Calculated properties

Mo2InCsO8 (space group #164)
functional: DFT (r2SCAN)
electron effective mass: 5.20 m_e

PbKRbO3 (space group #15)
functional: DFT (r2SCAN)
electron effective mass: 0.53 m_e

WCrAlO6 (space group #163)
functional: r2SCAN+U
electron effective mass: 2.00 m_e

Ba2MgIrO6 (space group Fm-3m)
functional: DFT (r2SCAN)
electron effective mass: 1.20 m_e

IrZnSr2O6 (space group #87)
functional: DFT (r2SCAN)
electron effective mass: 2.00 m_e

thiospinel Rh4FeCuS8
functional: DFT (r2SCAN)
electron effective mass: 6.30 m_e

AuCrSe4 (space group P2/m)
functional: DFT (r2SCAN)
electron effective mass: 0.55 m_e

BaF4 (space group P21/m)
functional: DFT (r2SCAN)
electron effective mass: 3.60 m_e